the gas-phase dissociation SiF3(OEt) → SiF3 + OEt by ωB97M-V//ωB97X-D3(BJ) (remark: not checked against measurements; a structure keeps a stray imaginary mode) -> bond dissociation energy D_0 5.39 eV
the gas-phase dissociation TiCl(OH)3 → Ti(OH)3 + Cl by PBE0-D3(BJ)//ωB97X-D3(BJ) (remark: not checked against measurements) -> bond dissociation energy D_0 4.19 eV
PFBr + Br channel of gas-phase PFBr2 dissociation by CCSD(T)//ωB97X-D3(BJ) (remark: not checked against measurements) -> bond dissociation energy D_0 2.71 eV
the gas-phase dissociation AlH2(OH2) → AlH2 + H2O by CCSD(T)//ωB97X-D3(BJ) (remark: not checked against measurements) -> bond dissociation energy D_0 0.62 eV